- alpha-aluminum oxide (R-3c), F_O-Zr_Al, charge +1, spin 1/2, about C1 symmetry, nucleus: Al with 5 O at 1.76 to 2.00 Å, 2.9 Å from the atom with the most spin: r²SCAN on HSE06 geometries (remark: the isotropic part lacks core polarization) isotropic ²⁷Al HFCC 19.0 MHz, ²⁷Al anisotropic hyperfine constant b (A∥ = a + 2b) 4.34 MHz
- wurtzite AlN (P63mc), Be on Al's site next to Zr on Al's site, charge +1, spin 1/2, about C1 symmetry, nucleus: Al with 4 N at 1.87 to 1.89 Å, 1.88 Å from the atom with the most spin: r²SCAN on HSE06 geometries (remark: the isotropic part lacks core polarization) isotropic ²⁷Al HFCC -27.9 MHz, ²⁷Al anisotropic hyperfine constant b (A∥ = a + 2b) 0.87 MHz